Experimentally, unstrained AgGaSe2 (chalcopyrite, I-42d) has a band gap of 1.83 eV (300 K). With DFT-HSE06, we obtain for chalcopyrite AGSe (+0.75% shear strain between [110] and [001]) a calculated smallest direct gap of 1.419 eV, a hole mass (harmonic mean over directions) of 0.309 m_e, an energy relative to the unstrained cell of 0.117 meV/atom and a shear stress of 0.193 GPa.

Calculations on monoclinic Pb₇SnS₆Se₂ [C2/m, No. 12] (-1.5% biaxial strain in the (100) plane, other dimensions held) with GW (G0W0@r2SCAN) yield a calculated smallest direct gap of 0.380 eV.

Calculations on trigonal Hf₂SnS₅Se [P3m1, No. 156] (-3% biaxial strain in the (0001) plane) with HSE06+D3 yield a calculated smallest direct gap of 2.070 eV, a hole mass (harmonic mean over directions) of 0.294 m_e, an energy relative to the unstrained cell of 23.56 meV/atom and a mean in-plane stress, positive in tension of -5.535 GPa.

In experiments on unstrained Si (Fd-3m), the smallest direct gap is 3.3 eV (298 K). Calculations on lonsdaleite silicon (+0.75% shear strain between [0001] and [1-100]) with MS0 yield a calculated smallest direct gap of 1.867 eV.

When unstrained MoSe2 (2H, P63/mmc) is measured, the smallest direct gap is 1.69 eV (single crystal, 77 K, A exciton series limit, E perpendicular to c, exciton absorption series). With HSE12, we obtain for 3R-MoSe2 [R3m] (-2% uniaxial strain along [0001]) a calculated smallest direct gap of 2.167 eV.

Calculations on monoclinic Ba₂LaNbO₆ [C2/m, No. 12] (+3% shear strain between [010] and [100]) with DFT-PBEsol yield a calculated smallest direct gap of 3.270 eV.

Calculations on tetragonal Ba₆SiGeO₂ [I-42m, No. 121] (+3% uniaxial strain along [110]) with HSE12s yield a calculated smallest direct gap of 0.199 eV.

With AK13, we obtain for cubic Pb₂ScBiO₆ [Fm-3m, No. 225] a calculated smallest direct gap of 2.573 eV.

Calculations on monoclinic Li₂Al₂SeTe₃ [C2, No. 5] with PBEsol+D3 yield a calculated smallest direct gap of 2.299 eV.

With evGW0@r2SCAN, we obtain for CuCdAlS3 [Cm] a calculated smallest direct gap of 1.591 eV.

Calculations on Pb2Zn3S2Se3 [Imm2] (on the lattice of Cd2Zn3S2Se3) with DFT-HSE06 yield a calculated smallest direct gap of 1.438 eV.

Calculations on orthorhombic TeSeO₄ [Ima2, No. 46] (-4.5% biaxial strain in the (100) plane) with DFT-HSE06 yield a calculated smallest direct gap of 3.999 eV.